Computed values

Q: What does RPBE give for Y solute at the Σ9(221)[1-10] STGB in bcc Mo (0.89 nm² per solute atom) (remark: the same calculation in r2SCAN missed its lab check)?
A: The ΔE_seg for the most stable segregation site, bulk Mo substitutional reference (negative = attractive) is -2.42 eV.

Q: What does r²SCAN give for an O atom (bonded to 1 In, 1 Ga and 2 Zn at 1.85 to 2.30 Å) in amorphous 1:3:6 indium-gallium-zinc oxide (pristine structure from quench run 7) (remark: such values missed their lab check; a learned potential made the glass)?
A: The oxygen-17 quadrupolar coupling C_Q is -4.04 MHz and the EFG asymmetry parameter η is 0.24.